First-principles data

compound; space group; theory; remark; E_f [eV/atom]
Zn₃HgMgSe₅; Imm2, No. 44; DFT (r2SCAN); -; -0.83
ZnLi₃Ni₈Ge₄; I4/mmm, No. 139; GAM; doubtful: it relaxed to a cell whose proportions differ from the given one's by over 8%; -0.24
Mo₃W₂Al₄; P-3m1, No. 164; PET-OMAD-S (machine-learned potential); -; 0.07
HfWV2Si4; Pmm2; DFT (r2SCAN); -; -0.22